Ba2CaZn11 (Immm) by SevenNet-0 (machine-learned potential) -> average volume per atom 22 A^3/atom
L21 AlCo2Ta, As dopant on an Al site, substituted fraction x = 1/8 by optB88-vdW (remark: doubtful: it includes the strain energy of another functional's geometry) -> ΔE_sub 1.8 eV
RhW3B3 (Cmcm, no. 63), neutral W monovacancy (15-fold site), 42-atom simulation cell by DFT (PBEsol) -> N(E) within ~0.4 eV of E_F 0.422 states/eV per atom
Zr4TiIn3 (I4/mmm) by hybrid DFT (HSE06) -> calculated band gap E_g 0.0 eV